{"formula": "InAlGaP3", "sg": "Cc, monoclinic", "xc": "HSE06 hybrid DFT", "remark": "doubtful: it includes the strain energy of another functional's geometry", "mixing energy relative to InAl2P3 and InGa2P3 in the Cc structure [meV per atom]": 1.115}